First-principles data

Calculations on BiO₆ScSr₂(11-20) surface (#148) (11.6 Å thick layer) with r2SCAN meta-GGA yield an electron affinity of 4.5 eV.

Calculations on AsGa₅N₂P₂(100) surface (#44) (3.6 Å thick layer) with GGA-PBEsol yield an electron affinity of 4.2 eV.

Calculations on ordered InP₀.₅As₀.₅(100) surface (#29) (3.6 Å thick layer) with r2SCAN meta-GGA yield an electron affinity of 3.6 eV.

With DFT-LDA, we obtain for N₂OTaY(010) surface (#26) (18.4 Å thick layer) an electron affinity of 3.2 eV.

With SCAN, we obtain for the (100) surface of Al2SSe2 (Imm2) (11.4 Å film) an electron affinity of 3.7 eV.

With GGA-PBEsol, we obtain for CaF₆Mn(001) surface (#225) (8.1 Å thick layer) an electron affinity of 5.9 eV.

With GGA-PBEsol, we obtain for a neutral C_N center (site 2 of 2) in a sheet of B₂C₈N₈Zn (simulation box of 19 atoms) (remark: doubtful) an electron affinity of 9.0 eV.

Calculations on O₆Pd₂Zr(11-20) surface (#162) (10.2 Å thick layer) with AM05 yield an electron affinity of 6.1 eV.

With DFT-LDA, we obtain for the (110) surface of Al2GeSe (I-42d) (4.1 Å film) an electron affinity of 4.1 eV.

Calculations on Mg₂MnSe₃(100) surface (#44) (6.3 Å thick layer) with GGA-PBEsol (remark: not the ground state) yield an electron affinity of 4.3 eV.

Calculations on a two-dimensional (2D) nanosheet of GeI₄Pb (#12) (layer number N = 1) with HSE06 hybrid DFT yield an electron affinity of 3.6 eV.

Calculations on Ga₂SSeTe(010) surface (#9) (10.3 Å thick layer) with DFT-LDA yield an electron affinity of 4.4 eV.